{"formula": "O vacancy near the interface of Al-doped HfO2/SiO2 on Si(001)", "case": "2.3 Å into the amorphous SiO2 from interface 2, the first interface of SiO2 with HfO2, total charge 0, reaction: Si-Si + H2 → Si-H + H-Si", "xc": "DFT-HSE06", "remark": "one path at one site in one model; an end point may not be fully relaxed; not checked against measurements", "energy of the transition state relative to the neutral site alone and H2 in the gas [eV]": 1.95, "energy of the final state relative to the neutral site alone and H2 in the gas [eV]": -0.82}
{"formula": "hydrogenated amorphous silicon, with 10% H (modelled as H12Si108)", "case": "reaction Si-H + CH3OH → Si-OCH3 + H2 of one molecule with one Si-H bond, at one 1.49 Å bond picked as typical, with the attacked Si bonded to 1 H and 3 Si, and the leaving H to 1 Si", "xc": "r²SCAN on r²SCAN+rVV10 geometries", "remark": "not checked against measurements; a learned potential made the glass; some cells of the glass have a lower form", "energy of the molecule beside the bond before it reacts (relative to the free gas and the empty glass) [eV]": -0.16}
{"formula": "IrCl(CO)3* dissociation into IrCl(CO)2* and CO* on Ir(111) with 5.8 preadsorbed NH per nm²", "case": "lateral cell area: 1.03 nm²", "xc": "RPBE//rev-vdW-DF2", "remark": "the layer rearranges into a higher form than its reference, and a lower one may exist", "energy of the transition state relative to the gas-phase reactant [eV]": -0.39, "energy of the transition state less that on the clean surface, both relative to the gas [eV]": 1.14}
{"formula": "(0001) surface of GaN, three quarters of its topmost gallium atoms capped by OH and the remainder by H2O, following adsorption of 1.9 HCl per square nanometer", "case": "reaction HCl(g) → HCl(surface, split or whole), A = 1.05 nm² per surface cell", "xc": "HSE06//r²SCAN+rVV10", "remark": "not checked against measurements; a rebuilt layer, which a real surface needn't reach; the polar slab has an unscreened field; the starting surface has a lower form", "mean reaction energy (from zero up to this coverage) [eV]": -1.80, "mean reaction energy (from 1.0 per nm² up to this coverage) [eV]": -2.21}
{"formula": "amorphous In-Zn oxide (In:Zn = 5:1)", "case": "In atom (bonded to 5 O; 2.98 Å from the defect) at an O vacancy holding two H (charge 0; as two H on metals; the missing O was bonded to 2 In and 1 Zn; nearest metals Zn at 1.9 Å, In at 2.2 Å, In at 2.4 Å, Zn at 3.2 Å and In at 3.4 Å)", "xc": "HSE06 on r²SCAN geometries", "remark": "such values missed their lab check, which had only other elements; a learned potential made the glass; the structure isn't a minimum in HSE06", "quadrupole coupling C_Q of ¹¹⁵In [MHz]": 280}
{"formula": "amorphous In-Zn oxide (In:Zn = 2:1)", "case": "O atom (bonded to 3 In and 1 Zn; 3.09 Å from the defect) at an O vacancy (charge +2; the missing O was bonded to 3 In; nearest metals In at 2.4 Å, In at 2.5 Å, Zn at 2.8 Å, In at 3.2 Å and In at 3.4 Å)", "xc": "LAK on r²SCAN geometries", "remark": "such values missed their lab check; a learned potential made the glass", "quadrupole coupling C_Q of ¹⁷O [MHz]": -2.98}
{"formula": "Si2H6(ads) → SiH3SiH2(ads) + H(ads) on MoSi2(112) (tetragonal, Si termination, I precoverage 5.6 nm⁻²)", "case": "lateral cell area: 1.24 nm²", "xc": "RPBE//rev-vdW-DF2", "remark": "the barrier may be far too high, as the path may not begin at the reactant's lowest pose; the surface itself rearranges; the layer rearranges into a higher form than its reference, and a lower one may exist; the search may have missed a lower arrangement of the layer", "energy of the transition state relative to the gas-phase reactant [eV]": 1.91, "energy of the transition state less that on the clean surface, both relative to the gas [eV]": 1.23}
{"formula": "the aqueous cleavage of the Cd-Te bond of Cd(OH)(H2O)2-TeH (a cluster model of CdTe) by HF", "case": "3 further explicit waters, etchant at 1 mol/L, a path on which the metal first binds the new group", "xc": "LC-ωPBE-D3(BJ)/SMD//B3LYP-D4", "remark": "this method missed its lab check; a structure keeps a stray imaginary mode; includes the metal's uptake of water; the metal may hold too few waters", "Gibbs energy of the reactant complex relative to the separated reactants (25 °C) [kJ/mol]": -38.2, "Gibbs energy of the first transition state relative to the separated reactants (Cd-F forms, 25 °C) [kJ/mol]": -21.7, "Gibbs energy of the intermediate relative to the separated reactants (with the bond whole and a new group other than water on the metal, 25 °C) [kJ/mol]": -39.7, "Gibbs energy of the second transition state relative to the separated reactants (Cd-O forms and Cd-Te breaks, 25 °C) [kJ/mol]": 27.8, "Gibbs energy of the product complex relative to the separated reactants (25 °C) [kJ/mol]": 10.2}